reaction Ta(O)H(g) + e⁻ → TaO⁺(g) + H⁻(g) + e⁻
functional: ωB97M-V//ωB97X-D3(BJ)
remark: not checked against measurements; a ground state's spin is unsure
thermochemical threshold E_th(0 K): 9.76 eV

gas-phase dissociative electron attachment e⁻ + Fe(dmbd)(CO)2 → Fe(CO)2⁻ + dmbd, dmbd: 2,3-dimethylbutadiene
functional: PBE0-D3(BJ)//ωB97X-D3(BJ)
remark: not checked against measurements; a ground state's spin is unsure
thermochemical threshold E_th(0 K): 1.03 eV

the gas-phase dissociative electron attachment e⁻ + WH2Cl4 → WH2Cl3 + Cl⁻
functional: CCSD(T)//ωB97X-D3(BJ)
remark: not checked against measurements; a structure keeps a stray imaginary mode
thermochemical threshold E_th(0 K): -0.86 eV

the gas-phase dissociative electron attachment e⁻ + ZnMeF → ZnF⁻ + CH3
functional: ωB97M-V//ωB97X-D3(BJ)
remark: not checked against measurements
thermochemical threshold E_th(0 K): 1.32 eV

gas-phase dissociative ionization e⁻ + In(O)Me → InO + CH3⁺ + 2 e⁻
functional: ωB97M-V//ωB97X-D3(BJ)
remark: not checked against measurements
thermochemical threshold E_th(0 K): 11.88 eV

the gas-phase dissociative electron attachment e⁻ + PH(NHMe)2 → P(NHMe)2 + H⁻
functional: ωB97M-V//ωB97X-D3(BJ)
remark: not checked against measurements
thermochemical threshold E_th(0 K): 2.54 eV

the gas-phase ion-pair formation e⁻ + FSO3H → OSFO2⁻ + H⁺ + e⁻, parent molecule: fluorosulfonic acid
functional: CCSD(T)//ωB97X-D3(BJ)
remark: not checked against measurements
thermochemical threshold E_th(0 K): 13.05 eV

gas-phase dissociative ionization e⁻ + Al(allyl)Me2 → AlMe2 + allyl⁺ + 2 e⁻
functional: PBE0-D3(BJ)//ωB97X-D3(BJ)
remark: not checked against measurements
thermochemical threshold E_th(0 K): 10.98 eV

the gas-phase dissociative ionization e⁻ + Rh(O2CH) → Rh + O2CH⁺ (rearranged) + 2 e⁻
functional: PBE0-D3(BJ)//ωB97X-D3(BJ)
remark: not checked against measurements; a ground state's spin is unsure; an atom's spin-orbit lowering may be too small
thermochemical threshold E_th(0 K): 11.17 eV

gas-phase ion-pair formation e⁻ + GeMe3(iPr) → GeMe2(iPr)⁺ + CH3⁻ + e⁻
functional: ωB97M-V//ωB97X-D3(BJ)
remark: not checked against measurements
thermochemical threshold E_th(0 K): 9.52 eV

the gas-phase dissociative electron attachment e⁻ + AlMe(OMe)2 → Al(OMe)2 + CH3⁻
functional: CCSD(T)//ωB97X-D3(BJ)
remark: not checked against measurements
thermochemical threshold E_th(0 K): 3.55 eV

gas-phase dissociative ionization e⁻ + dmp → (CH3)2NCH2CH2CH + H⁺ + 2 e⁻, parent molecule: 3-dimethylaminopropyl radical
functional: ωB97M-V//ωB97X-D3(BJ)
remark: not checked against measurements; a ground state's spin is unsure
thermochemical threshold E_th(0 K): 18.07 eV

gas-phase dissociative electron attachment e⁻ + Si(nPr)Cl → Si(nPr) + Cl⁻
functional: PBE0-D3(BJ)//ωB97X-D3(BJ)
remark: not checked against measurements
thermochemical threshold E_th(0 K): 0.96 eV

the gas-phase dissociative ionization e⁻ + TiF4(SMe2) → TiF3(SMe2) + F⁺ + 2 e⁻
functional: ωB97M-V//ωB97X-D3(BJ)
remark: not checked against measurements
thermochemical threshold E_th(0 K): 22.70 eV

gas-phase dissociative ionization e⁻ + ZnH(NHtBu) → Zn(NHtBu) + H⁺ + 2 e⁻
functional: B2GP-PLYP-D3(BJ)//ωB97X-D3(BJ)
remark: not checked against measurements
thermochemical threshold E_th(0 K): 16.97 eV

gas-phase ion-pair formation e⁻ + InCl2(OMe) → InCl2⁻ + OCH3⁺ (rearranged) + e⁻
functional: CCSD(T)//ωB97X-D3(BJ)
remark: not checked against measurements
thermochemical threshold E_th(0 K): 6.78 eV

H atom elimination from Si2HCl5 upon gas-phase electron capture to leave the Si(SiCl3)Cl2⁻ anion, parent molecule: pentachlorodisilane
functional: PBE0-D3(BJ)//ωB97X-D3(BJ)
remark: not checked against measurements
thermochemical threshold E_th(0 K): 0.52 eV

gas-phase DEA reaction TaCl2 + e⁻ → TaCl + Cl⁻
functional: CCSD(T)//ωB97X-D3(BJ)
remark: not checked against measurements; includes a large, rough spin-orbit shift; a ground state's spin is unsure
thermochemical threshold E_th(0 K): 1.48 eV

the gas-phase dissociative electron attachment e⁻ + AlMe2(nBu) → AlMe2 + nBu⁻
functional: ωB97M-V//ωB97X-D3(BJ)
remark: not checked against measurements
thermochemical threshold E_th(0 K): 3.49 eV

the gas-phase dissociative electron attachment e⁻ + SiCl2(OMe) → SiCl2 + OCH3⁻
functional: PBE0-D3(BJ)//ωB97X-D3(BJ)
remark: not checked against measurements
thermochemical threshold E_th(0 K): 1.62 eV

the gas-phase dissociative electron attachment e⁻ + HiPr-fmd → (CH3)2CHNCHNH + iPr⁻, parent molecule: N,N'-diisopropylformamidine
functional: ωB97M-V//ωB97X-D3(BJ)
remark: not checked against measurements
thermochemical threshold E_th(0 K): 3.73 eV

the gas-phase dissociative ionization e⁻ + Se2 → Se⁺ + Se + 2 e⁻, parent molecule: diselenium
functional: PBE0-D3(BJ)//ωB97X-D3(BJ)
remark: not checked against measurements
thermochemical threshold E_th(0 K): 13.24 eV

reaction IrF3(NH2)(g) + e⁻ → IrF2(NH2)⁺(g) + F⁻(g) + e⁻
functional: PBE0-D3(BJ)//ωB97X-D3(BJ)
remark: not checked against measurements
thermochemical threshold E_th(0 K): 9.31 eV

O⁺ + B + 2e⁻ channel in the electron ionization of gas-phase BO
functional: PBE0-D3(BJ)//ωB97X-D3(BJ)
remark: not checked against measurements
thermochemical threshold E_th(0 K): 22.16 eV

gas-phase dissociative ionization e⁻ + BH(OMe)2 → B(OMe)2 + H⁺ + 2 e⁻
functional: B2GP-PLYP-D3(BJ)//ωB97X-D3(BJ)
remark: not checked against measurements
thermochemical threshold E_th(0 K): 18.06 eV

the gas-phase dissociative electron attachment e⁻ + AlCl3(NMe3) → AlCl3⁻ + NMe3
functional: r2SCAN-D4//ωB97X-D3(BJ)
remark: not checked against measurements
thermochemical threshold E_th(0 K): 0.38 eV

dissociative (e,2e) reaction of gas-phase Si2H5Cl leading to neutral Si2H5 and the Cl⁺ ion, parent molecule: chlorodisilane
functional: PBE0-D3(BJ)//ωB97X-D3(BJ)
remark: not checked against measurements
thermochemical threshold E_th(0 K): 17.40 eV

Cl atom elimination from TiCl2(NH2) upon gas-phase electron capture to leave the TiCl(NH2)⁻ anion
functional: r2SCAN-D4//ωB97X-D3(BJ)
remark: not checked against measurements
thermochemical threshold E_th(0 K): 4.31 eV

gas-phase dissociative ionization e⁻ + GaMe(OtBu) → Ga(OtBu)⁺ + CH3 + 2 e⁻
functional: PBE0-D3(BJ)//ωB97X-D3(BJ)
remark: not checked against measurements
thermochemical threshold E_th(0 K): 9.51 eV

the gas-phase dissociative ionization e⁻ + Rh(C2H4)(CO) → Rh(C2H4)⁺ + CO + 2 e⁻
functional: B2GP-PLYP-D3(BJ)//ωB97X-D3(BJ)
remark: not checked against measurements
thermochemical threshold E_th(0 K): 9.06 eV

reaction SiCl3(OSiH3)(g) + e⁻ → SiCl2(OSiH3)⁺(g) + Cl⁻(g) + e⁻
functional: CCSD(T)//ωB97X-D3(BJ)
remark: not checked against measurements
thermochemical threshold E_th(0 K): 8.56 eV

S⁺ + Lu + 2e⁻ channel in the electron ionization of gas-phase LuS
functional: PBE0-D3(BJ)//ωB97X-D3(BJ)
remark: not checked against measurements; includes a large, rough spin-orbit shift; an atom's spin-orbit lowering may be too small
thermochemical threshold E_th(0 K): 15.66 eV